Calculations on the reaction Hf-O + NH3 → Hf-NH2 + H-O of one molecule with one Hf-O bond in amorphous HfO2 network (adsorbate-free starting structure, one typical 2.25 Å bond, first shell of the target Hf: 6 O, of the leaving O: 3 Hf at 106° and 140° to the bond) with r²SCAN+rVV10 (remark: a learned potential made the glass) yield a Bader charge on the attacked Hf atom of 2.63 e and a partial charge (Bader) on the leaving O of -1.28 e.